Simulation summary

PBEsol ΔSCF on r2SCAN+rVV10 geometries predicts that a surface Hf atom (bonded to 5 O and F, and to O of the adsorbate; 3.9 Å below the adsorbate-free surface's top heavy atom; one of 2 alike) beside adsorbed atomic O on am-HfO2 with a surface F concentration of 6.7 at./nm² (coverage 0.84 per nm²) (remark: its lab check passed, but had no case like this; one small patch, and a learned potential made the glass; the surface is metastable, as it has a lower form; its calibration, in a metal, may not carry over; a bond of the surface opens; less sure for a transition metal in a compound) has a core-level Hf 4f7/2 binding energy (from the vacuum level of the adsorbate-free surface, calibrated to one measured line) of 22.00 eV.